Crystal & Symmetry & Case & Theory & Remark & Result \\
\hline
w-aluminium nitride & - & C$_{N}$-Hf$_{Al}$ complex, charge +1, spin 1/2, about C3v symmetry, nucleus: N with 4 Al at 1.89 to 1.90 Å, 2.94 Å from the atom with the most spin, mean of 3 alike & r2SCAN on HSE06 geometries & - & quadrupole coupling eQVzz/h of ¹⁴N 0.23 MHz; net spin on the atom (in its Voronoi cell) 0.059 electrons \\
BN & F-43m & C on N's site next to interstitial H, charge -1, spin 1/2, about Cs symmetry, nucleus: N with 1 H at 1.04 Å and 3 B at 1.53 Å, 2.38 Å from the atom with the most spin & DD-PBE0 on HSE06 geometries & this charge is never the stable one; the sign means little, as η is near 1 & quadrupole coupling eQVzz/h of ¹⁴N 0.38 MHz \\
wurtzite GaN & P63mc & As on N's site next to Fe on Ga's site, charge -1, spin 2, about C1 symmetry, nucleus: N with 4 Ga at 1.95 to 1.98 Å, 2.69 Å from the atom with the most spin & r2SCAN on HSE06 geometries & - & quadrupole coupling eQVzz/h of ¹⁴N -0.17 MHz; net spin on the atom (in its Voronoi cell) 0.035 electrons \\